Compound; Space group; System; Method; Density of states within about 0.4 eV of the Fermi level [states/eV per atom]
TiZr4HfSc2; P4/mmm; neutral scandium-site vacancy (V(Sc)) (next to 4 Hf and 8 Zr), supercell size: 32 atoms; r2SCAN+D3(BJ)-ATM; 1.383
Zn3PdBa4; Pmm2; neutral zinc-site vacancy (V(Zn)) (site 1 of 3), supercell size: 32 atoms; r2SCAN+SOC; 0.855
Cu3Au-type InPt3; -; -; r2SCAN; 0.654
AlFe4Si3; P4/mmm; indium atom occupying an aluminum lattice site (In(Al)), site fraction 1/4; PBEsol; 0.555